Calculated properties

According to r²SCAN+U, Sr2V3O9 (space group Cc) has a formation energy from the elements of -2.85 eV atom⁻¹.
At the r²SCAN+rVV10 level, GaS (space group C2/c) shows a formation energy from the elements of -0.54 eV atom⁻¹. Experimentally, GaS (P63/mmc) has a formation enthalpy of -50 kcal/mol (298 K).
At the r2SCAN level, ordered Cs0.5K0.5Sc4Zr3N8 (space group P2/m) shows a formation energy from the elements of -1.89 eV atom⁻¹.
According to r²SCAN+rVV10, Nb6PdZn (space group Pm-3) has a formation energy from the elements of -0.10 eV atom⁻¹.
At the r2SCAN level, Hf6Pb4B3 (space group P-3m1) shows a formation energy from the elements of -0.45 eV atom⁻¹.
At the r2SCAN level, KTi6Ru6Al2Bi2 (space group P-4m2) shows a formation energy from the elements of -0.69 eV atom⁻¹.
According to r2SCAN, Pb3Cd2S3F4 (space group C2) has a formation energy from the elements of -1.63 eV atom⁻¹.
According to r²SCAN+rVV10, Ba5NiBi2 (space group Pnnm) has a formation energy from the elements of -0.66 eV atom⁻¹.
According to HSE06+D3, ordered Mg0.5Zn0.5Te (space group I-42d) has a formation energy from the elements of -0.74 eV atom⁻¹.
According to HSE06, Li12Nb2Sb2O15(O2) (space group Cm) has a formation energy from the elements of -2.08 eV atom⁻¹.
According to r²SCAN+rVV10, thallous tungstate (Tl2WO4) (space group P-3m1) has a formation energy from the elements of -1.75 eV atom⁻¹. When Tl2WO4 (phase not stated) is measured, the formation enthalpy is -1159 kJ/mol (298 K).
At the r²SCAN+rVV10 level, RbKNa2Bi2Si2O7(CO3)2 (space group P2) shows a formation energy from the elements of -2.10 eV atom⁻¹.
According to rev-vdW-DF2, PbInTeI (space group C2/m) has a formation energy from the elements of -0.41 eV atom⁻¹.
At the r2SCAN level, Cu4Al4TeS7 (space group Amm2) (no spin) shows a formation energy from the elements of -0.86 eV atom⁻¹.
At the r2SCAN level, LiCaLaWO6 (space group P21) shows a formation energy from the elements of -3.01 eV atom⁻¹.
At the r²SCAN+rVV10 level, monoclinic BaCO3 (space group P21/m) shows a formation energy from the elements of -2.48 eV atom⁻¹. In the lab, BaCO3 (witherite, Pnma) shows a formation enthalpy of -1216.3 kJ/mol (298 K).
At the r²SCAN+U level, CaFeSnSb2(PO4)6 (space group R3) shows a formation energy from the elements of -2.32 eV atom⁻¹.
According to HSE06, Ba2ScAlO5 (space group P63/mmc) has a formation energy from the elements of -3.20 eV atom⁻¹.
At the r²SCAN+rVV10 level, MoZn (space group Amm2) shows a formation energy from the elements of 0.06 eV atom⁻¹.
According to r²SCAN+rVV10, CaLu2Te4 (space group R-3m) has a formation energy from the elements of -1.60 eV atom⁻¹.
According to r2SCAN, Ti3O (space group P6322) has a formation energy from the elements of -1.51 eV atom⁻¹.
According to r²SCAN+rVV10, Cs2Ir9Al7Sb2 (space group P4/nmm) has a formation energy from the elements of -0.81 eV atom⁻¹.
According to HSE06, Sc2V6O9 (space group C2/m) has a formation energy from the elements of -2.82 eV atom⁻¹.
At the r²SCAN+rVV10 level, yttrium oxytungstate (Y2WO6) (space group P212121) shows a formation energy from the elements of -3.35 eV atom⁻¹. As measured, Y2WO6 (P2/c) has a formation enthalpy of -2929 kJ/mol.